1. MgSnO2 (P21/m), constrained to the SnCdO2 lattice: r2SCAN mean distance to the nearest neighbour 2.056 Å, mean distance from the Mg site to its 4 nearest neighbours 2.031 Å
2. Sn2HfSSe5 (P3m1), uniaxial [1-100] strain of +1.5%, laterally clamped: HSE06+D3 mean distance to the nearest neighbour 2.658 Å, shortest distance from Se to its first shell of neighbours 2.681 Å, longest distance from Se to its first shell of neighbours 2.706 Å
3. LiPt4Sc5 (P4/mmm), (001) biaxial strain, ε∥ = -2.4%, ε⊥ = 0: r2SCAN mean distance to the nearest neighbour 2.809 Å, shortest distance from Li to its first shell of neighbours 2.907 Å, longest distance from Li to its first shell of neighbours 3.292 Å
4. LaTaO4 (Pbca), +2.4% biaxial strain in the (001) plane, other dimensions held: HSE06 mean distance to the nearest neighbour 2.027 Å, shortest distance from Ta to its first shell of neighbours 1.905 Å, longest distance from Ta to its first shell of neighbours 2.176 Å